Relaxed structures from a DFT study of CoH(PF3)4 adsorbed on Co/Si-terminated CoSi2(110)

They can include metastable forms and reference structures, such as a clean host or a free molecule. Learned potentials proposed many of the starting structures, and made any amorphous part.

A slab (Co41F12HP4Si80), relaxed in rev-vdW-DF2 with the first 72 atoms held:
138
Lattice="13.1029 0 0 -4.3676 12.3535 0 0 0 27.5" pbc="T T F"
Co 0 0 6
Co 6.551 0 6
Si 2.184 0.772 6
Si 8.735 0.772 6
Si 0 2.316 6
Si 6.551 2.316 6
Co 2.184 3.088 6
Co 8.735 3.088 6
Si 4.368 3.861 6
Si 10.919 3.861 6
Si 2.184 5.405 6
Si 8.735 5.405 6
Co -2.184 6.177 6
Co 4.368 6.177 6
Si 0 6.949 6
Si 6.551 6.949 6
Si -2.184 8.493 6
Si 4.368 8.493 6
Co 0 9.265 6
Co 6.552 9.265 6
Si 2.184 10.037 6
Si 8.735 10.037 6
Si 0 11.581 6
Si 6.551 11.581 6
Co 3.276 0 7.891
Co 9.827 0 7.891
Si 5.46 0.772 7.891
Si 12.011 0.772 7.891
Si 3.276 2.316 7.891
Si 9.827 2.316 7.891
Co -1.092 3.088 7.891
Co 5.459 3.088 7.891
Si 1.092 3.861 7.891
Si 7.643 3.861 7.891
Si -1.092 5.405 7.891
Si 5.46 5.405 7.891
Co 1.092 6.177 7.891
Co 7.643 6.177 7.891
Si 3.276 6.949 7.891
Si 9.827 6.949 7.891
Si 1.092 8.493 7.891
Si 7.643 8.493 7.891
Co -3.276 9.265 7.891
Co 3.276 9.265 7.891
Si -1.092 10.037 7.891
Si 5.46 10.037 7.891
Si -3.276 11.581 7.891
Si 3.276 11.581 7.891
Co 0 0 9.783
Co 6.551 0 9.783
Si 2.184 0.772 9.783
Si 8.735 0.772 9.783
Si 0 2.316 9.783
Si 6.551 2.316 9.783
Co 2.184 3.088 9.783
Co 8.735 3.088 9.783
Si 4.368 3.861 9.783
Si 10.919 3.861 9.783
Si 2.184 5.405 9.783
Si 8.735 5.405 9.783
Co -2.184 6.177 9.783
Co 4.368 6.177 9.783
Si 0 6.949 9.783
Si 6.551 6.949 9.783
Si -2.184 8.493 9.783
Si 4.368 8.493 9.783
Co 0 9.265 9.783
Co 6.552 9.265 9.783
Si 2.184 10.037 9.783
Si 8.735 10.037 9.783
Si 0 11.581 9.783
Si 6.551 11.581 9.783
Co 3.276 0.002 11.646
Co 9.826 0.001 11.646
Co -1.092 3.088 11.648
Co 5.459 3.088 11.63
Co 1.093 6.176 11.645
Co 7.642 6.176 11.646
Co 3.276 9.265 11.648
Si 5.476 0.768 11.703
Si 12.023 0.763 11.699
Si 3.267 2.33 11.703
Si 9.813 2.326 11.702
Si 1.106 3.85 11.702
Si 7.653 3.846 11.703
Si -1.104 5.413 11.699
Si 5.444 5.408 11.703
Si 3.29 6.939 11.701
Si 9.839 6.939 11.698
Si 1.08 8.501 11.698
Si 7.63 8.5 11.699
Co -3.276 9.265 11.65
Si -1.079 10.029 11.698
Si 5.472 10.029 11.699
Si -3.287 11.592 11.699
Si 3.262 11.591 11.702
Si 2.194 0.766 13.54
Si 8.748 0.763 13.542
Si -0.005 2.327 13.542
Si 10.928 3.85 13.542
Si 2.172 5.413 13.534
Si 8.728 5.412 13.532
Si 0.012 6.94 13.542
Si 6.56 6.941 13.539
Si -2.186 8.495 13.534
Si 4.355 8.495 13.542
Si 2.196 10.032 13.543
Si 8.737 10.036 13.534
Si -0.009 11.586 13.532
Si 6.539 11.59 13.542
Co 0 0.004 13.579
Co 6.553 0.004 13.583
Si 6.515 2.342 13.554
Co 2.19 3.092 13.584
Co 8.732 3.085 13.583
Si 4.409 3.831 13.56
Co -2.183 6.173 13.579
Co 4.366 6.17 13.583
Co 0.003 9.265 13.579
Co 6.548 9.264 13.579
H 5.368 3.125 16.492
F 6.373 0.358 16.801
F 4.005 0.541 16.82
F 8.314 3.233 16.809
F 7.243 5.353 16.792
F 2.491 3.628 16.887
F 3.807 5.605 16.91
P 5.242 1.08 17.638
P 7.212 4.016 17.631
P 3.695 4.244 17.705
Co 5.394 3.108 17.995
F 5.176 0.049 18.835
F 8.136 4.488 18.824
F 2.862 4.784 18.935
P 5.438 3.085 20.07
F 6.6 2.318 20.8
F 5.539 4.449 20.845
F 4.224 2.465 20.852

A slab (Co41F12HP4Si80), relaxed in rev-vdW-DF2 with the first 72 atoms held:
138
Lattice="13.1029 0 0 -4.3676 12.3535 0 0 0 27.5" pbc="T T F"
Co 0 0 6
Co 6.551 0 6
Si 2.184 0.772 6
Si 8.735 0.772 6
Si 0 2.316 6
Si 6.551 2.316 6
Co 2.184 3.088 6
Co 8.735 3.088 6
Si 4.368 3.861 6
Si 10.919 3.861 6
Si 2.184 5.405 6
Si 8.735 5.405 6
Co -2.184 6.177 6
Co 4.368 6.177 6
Si 0 6.949 6
Si 6.551 6.949 6
Si -2.184 8.493 6
Si 4.368 8.493 6
Co 0 9.265 6
Co 6.552 9.265 6
Si 2.184 10.037 6
Si 8.735 10.037 6
Si 0 11.581 6
Si 6.551 11.581 6
Co 3.276 0 7.891
Co 9.827 0 7.891
Si 5.46 0.772 7.891
Si 12.011 0.772 7.891
Si 3.276 2.316 7.891
Si 9.827 2.316 7.891
Co -1.092 3.088 7.891
Co 5.459 3.088 7.891
Si 1.092 3.861 7.891
Si 7.643 3.861 7.891
Si -1.092 5.405 7.891
Si 5.46 5.405 7.891
Co 1.092 6.177 7.891
Co 7.643 6.177 7.891
Si 3.276 6.949 7.891
Si 9.827 6.949 7.891
Si 1.092 8.493 7.891
Si 7.643 8.493 7.891
Co -3.276 9.265 7.891
Co 3.276 9.265 7.891
Si -1.092 10.037 7.891
Si 5.46 10.037 7.891
Si -3.276 11.581 7.891
Si 3.276 11.581 7.891
Co 0 0 9.783
Co 6.551 0 9.783
Si 2.184 0.772 9.783
Si 8.735 0.772 9.783
Si 0 2.316 9.783
Si 6.551 2.316 9.783
Co 2.184 3.088 9.783
Co 8.735 3.088 9.783
Si 4.368 3.861 9.783
Si 10.919 3.861 9.783
Si 2.184 5.405 9.783
Si 8.735 5.405 9.783
Co -2.184 6.177 9.783
Co 4.368 6.177 9.783
Si 0 6.949 9.783
Si 6.551 6.949 9.783
Si -2.184 8.493 9.783
Si 4.368 8.493 9.783
Co 0 9.265 9.783
Co 6.552 9.265 9.783
Si 2.184 10.037 9.783
Si 8.735 10.037 9.783
Si 0 11.581 9.783
Si 6.551 11.581 9.783
Co 3.276 0 11.636
Co 5.458 3.09 11.634
Co 1.092 6.177 11.636
Co 7.644 6.177 11.636
Co -3.275 9.265 11.633
Co 9.827 0.001 11.666
Si 5.469 0.766 11.699
Si 12.026 0.764 11.697
Si 3.264 2.325 11.703
Si 9.815 2.329 11.697
Co -1.091 3.091 11.661
Si 1.111 3.857 11.702
Si 7.653 3.853 11.699
Si -1.101 5.422 11.703
Si 5.448 5.413 11.703
Si 3.285 6.932 11.702
Si 9.84 6.94 11.703
Si 1.073 8.496 11.702
Si 7.634 8.5 11.699
Co 3.274 9.263 11.661
Si -1.08 10.028 11.703
Si 5.473 10.026 11.697
Si -3.285 11.588 11.699
Si 3.261 11.59 11.697
Si 8.714 0.787 13.522
Si 0.014 2.306 13.52
Si 10.908 3.871 13.527
Si -2.215 8.515 13.543
Si 4.383 8.483 13.519
Si 2.169 10.045 13.525
Si 6.573 11.567 13.522
Co 6.542 0.002 13.578
Si 2.215 0.757 13.552
Si 6.522 2.337 13.552
Co 2.192 3.092 13.583
Co 8.731 3.097 13.578
Si 4.399 3.839 13.551
Si 2.155 5.425 13.552
Si 8.714 5.43 13.551
Co -2.179 6.186 13.585
Co 4.367 6.168 13.583
Si 0.034 6.926 13.557
Si 6.576 6.925 13.552
Co -0.007 9.258 13.583
Co 6.558 9.257 13.578
Si 8.766 10.016 13.552
Si -0.03 11.593 13.551
Co -4.357 12.351 13.578
H 0.977 6.221 16.487
F 2.009 3.457 16.812
F -0.359 3.636 16.789
F 3.932 6.343 16.826
F 2.835 8.448 16.759
F -1.9 6.711 16.878
F -0.6 8.697 16.921
P 0.863 4.177 17.63
P 2.814 7.127 17.623
P -0.704 7.33 17.704
Co 1.004 6.204 17.99
F 0.777 3.144 18.824
F 3.722 7.634 18.814
F -1.545 7.853 18.937
P 1.053 6.179 20.065
F 2.223 5.42 20.79
F -0.154 5.548 20.849
F 1.146 7.542 20.841

A slab (Co41F12HP4Si80), relaxed in rev-vdW-DF2 with the first 72 atoms held:
138
Lattice="13.1029 0 0 -4.3676 12.3535 0 0 0 27.5" pbc="T T F"
Co 0 0 6
Co 6.551 0 6
Si 2.184 0.772 6
Si 8.735 0.772 6
Si 0 2.316 6
Si 6.551 2.316 6
Co 2.184 3.088 6
Co 8.735 3.088 6
Si 4.368 3.861 6
Si 10.919 3.861 6
Si 2.184 5.405 6
Si 8.735 5.405 6
Co -2.184 6.177 6
Co 4.368 6.177 6
Si 0 6.949 6
Si 6.551 6.949 6
Si -2.184 8.493 6
Si 4.368 8.493 6
Co 0 9.265 6
Co 6.552 9.265 6
Si 2.184 10.037 6
Si 8.735 10.037 6
Si 0 11.581 6
Si 6.551 11.581 6
Co 3.276 0 7.891
Co 9.827 0 7.891
Si 5.46 0.772 7.891
Si 12.011 0.772 7.891
Si 3.276 2.316 7.891
Si 9.827 2.316 7.891
Co -1.092 3.088 7.891
Co 5.459 3.088 7.891
Si 1.092 3.861 7.891
Si 7.643 3.861 7.891
Si -1.092 5.405 7.891
Si 5.46 5.405 7.891
Co 1.092 6.177 7.891
Co 7.643 6.177 7.891
Si 3.276 6.949 7.891
Si 9.827 6.949 7.891
Si 1.092 8.493 7.891
Si 7.643 8.493 7.891
Co -3.276 9.265 7.891
Co 3.276 9.265 7.891
Si -1.092 10.037 7.891
Si 5.46 10.037 7.891
Si -3.276 11.581 7.891
Si 3.276 11.581 7.891
Co 0 0 9.783
Co 6.551 0 9.783
Si 2.184 0.772 9.783
Si 8.735 0.772 9.783
Si 0 2.316 9.783
Si 6.551 2.316 9.783
Co 2.184 3.088 9.783
Co 8.735 3.088 9.783
Si 4.368 3.861 9.783
Si 10.919 3.861 9.783
Si 2.184 5.405 9.783
Si 8.735 5.405 9.783
Co -2.184 6.177 9.783
Co 4.368 6.177 9.783
Si 0 6.949 9.783
Si 6.551 6.949 9.783
Si -2.184 8.493 9.783
Si 4.368 8.493 9.783
Co 0 9.265 9.783
Co 6.552 9.265 9.783
Si 2.184 10.037 9.783
Si 8.735 10.037 9.783
Si 0 11.581 9.783
Si 6.551 11.581 9.783
Co 5.459 3.089 11.635
Co 7.643 6.177 11.638
Co -3.277 9.265 11.632
Co -1.091 12.352 11.627
Co 9.829 0 11.658
Si 5.466 0.763 11.7
Si 12.027 0.762 11.7
Si 3.264 2.321 11.701
Si 9.814 2.327 11.698
Co -1.091 3.088 11.658
Si 1.107 3.85 11.7
Si 7.654 3.853 11.699
Si -1.106 5.415 11.7
Si 5.448 5.413 11.7
Co 1.092 6.176 11.657
Si 3.288 6.938 11.699
Si 9.838 6.942 11.7
Si 1.075 8.501 11.7
Si 7.633 8.502 11.7
Co 3.274 9.266 11.661
Si -1.081 10.032 11.702
Si 5.473 10.028 11.699
Si -3.285 11.589 11.701
Si 3.262 11.593 11.698
Si 8.728 0.779 13.527
Si 0.006 2.311 13.534
Si 6.527 2.338 13.547
Si 4.392 3.844 13.543
Si 10.915 3.864 13.532
Si 2.186 5.399 13.537
Si 8.712 5.422 13.546
Si 6.574 6.933 13.546
Si -0.003 6.951 13.535
Si -2.219 8.51 13.545
Si 4.377 8.487 13.531
Si 2.166 10.049 13.521
Si 8.765 10.016 13.55
Si 6.56 11.579 13.533
Co 6.543 0.009 13.577
Si 2.222 0.742 13.553
Co 2.188 3.081 13.58
Co 8.731 3.093 13.58
Co 4.37 6.173 13.58
Co 10.915 6.181 13.581
Co -0.01 9.267 13.58
Co 6.557 9.264 13.58
Si -0.041 11.611 13.567
Co -4.361 12.35 13.581
H 0.181 11.966 16.532
F -2.467 10.78 16.727
F -0.717 9.178 16.823
F 7.391 0.12 16.864
F 2.603 1.84 16.923
F 4.883 2.495 16.876
F 2.539 10.156 17.023
P -1.211 10.45 17.622
P 3.938 1.548 17.715
P 2.146 11.502 17.749
Co 0.15 11.946 18.034
F -1.966 9.69 18.785
F 3.68 2.524 18.932
F 3.134 11.378 18.977
P 0.082 11.907 20.108
F -1.283 12.198 20.831
F 5.358 0.545 20.92
F 0.462 10.578 20.857

A slab (Co41F12HP4Si80), relaxed in rev-vdW-DF2 with the first 72 atoms held:
138
Lattice="13.1029 0 0 -4.3676 12.3535 0 0 0 27.5" pbc="T T F"
Co 0 0 6
Co 6.551 0 6
Si 2.184 0.772 6
Si 8.735 0.772 6
Si 0 2.316 6
Si 6.551 2.316 6
Co 2.184 3.088 6
Co 8.735 3.088 6
Si 4.368 3.861 6
Si 10.919 3.861 6
Si 2.184 5.405 6
Si 8.735 5.405 6
Co -2.184 6.177 6
Co 4.368 6.177 6
Si 0 6.949 6
Si 6.551 6.949 6
Si -2.184 8.493 6
Si 4.368 8.493 6
Co 0 9.265 6
Co 6.552 9.265 6
Si 2.184 10.037 6
Si 8.735 10.037 6
Si 0 11.581 6
Si 6.551 11.581 6
Co 3.276 0 7.891
Co 9.827 0 7.891
Si 5.46 0.772 7.891
Si 12.011 0.772 7.891
Si 3.276 2.316 7.891
Si 9.827 2.316 7.891
Co -1.092 3.088 7.891
Co 5.459 3.088 7.891
Si 1.092 3.861 7.891
Si 7.643 3.861 7.891
Si -1.092 5.405 7.891
Si 5.46 5.405 7.891
Co 1.092 6.177 7.891
Co 7.643 6.177 7.891
Si 3.276 6.949 7.891
Si 9.827 6.949 7.891
Si 1.092 8.493 7.891
Si 7.643 8.493 7.891
Co -3.276 9.265 7.891
Co 3.276 9.265 7.891
Si -1.092 10.037 7.891
Si 5.46 10.037 7.891
Si -3.276 11.581 7.891
Si 3.276 11.581 7.891
Co 0 0 9.783
Co 6.551 0 9.783
Si 2.184 0.772 9.783
Si 8.735 0.772 9.783
Si 0 2.316 9.783
Si 6.551 2.316 9.783
Co 2.184 3.088 9.783
Co 8.735 3.088 9.783
Si 4.368 3.861 9.783
Si 10.919 3.861 9.783
Si 2.184 5.405 9.783
Si 8.735 5.405 9.783
Co -2.184 6.177 9.783
Co 4.368 6.177 9.783
Si 0 6.949 9.783
Si 6.551 6.949 9.783
Si -2.184 8.493 9.783
Si 4.368 8.493 9.783
Co 0 9.265 9.783
Co 6.552 9.265 9.783
Si 2.184 10.037 9.783
Si 8.735 10.037 9.783
Si 0 11.581 9.783
Si 6.551 11.581 9.783
Co 3.275 0 11.641
Co 5.459 3.089 11.635
Co 7.643 6.177 11.626
Co -3.276 9.265 11.636
Co 9.827 0.001 11.656
Si 5.471 0.764 11.698
Si 12.024 0.763 11.699
Si 3.265 2.325 11.699
Si 9.812 2.327 11.702
Co 12.009 3.09 11.655
Si 1.105 3.851 11.699
Si 7.656 3.855 11.702
Si -1.108 5.415 11.702
Si 5.451 5.415 11.704
Co 1.092 6.177 11.657
Si 3.291 6.937 11.701
Si 9.836 6.938 11.701
Si 1.079 8.502 11.699
Si 7.631 8.497 11.701
Co 3.277 9.264 11.655
Si -1.081 10.029 11.699
Si 5.475 10.027 11.7
Si -3.288 11.589 11.699
Si 3.263 11.59 11.699
Si 2.201 0.76 13.542
Si 8.734 0.774 13.536
Si 0 2.317 13.537
Si 6.527 2.331 13.538
Si 4.393 3.841 13.547
Si 10.918 3.862 13.536
Si 2.189 5.403 13.534
Si -0.005 6.95 13.536
Si -2.206 8.511 13.541
Si 4.373 8.489 13.528
Si 2.182 10.038 13.535
Si 8.758 10.023 13.543
Si -0.018 11.594 13.542
Si 6.553 11.576 13.537
Co 6.549 0.003 13.579
Co 2.188 3.087 13.58
Co 8.731 3.094 13.583
Si 8.693 5.434 13.554
Co 4.376 6.173 13.584
Co 10.911 6.179 13.583
Si 6.598 6.918 13.562
Co -0.004 9.267 13.579
Co 6.556 9.259 13.58
Co -4.365 12.351 13.579
H 7.396 6.101 16.497
F 8.585 3.423 16.757
F 4.511 6.394 16.838
F 10.33 6.427 16.83
F 9.092 8.453 16.786
F 6.213 3.397 16.875
F 5.648 8.474 16.978
P 7.431 4.045 17.643
P 9.165 7.126 17.637
P 5.638 7.076 17.712
Co 7.422 6.078 18
F 7.505 3.013 18.838
F 10.039 7.681 18.831
F 4.734 7.488 18.942
P 7.469 6.055 20.075
F 8.697 5.398 20.803
F 6.318 5.323 20.856
F 7.443 7.421 20.852
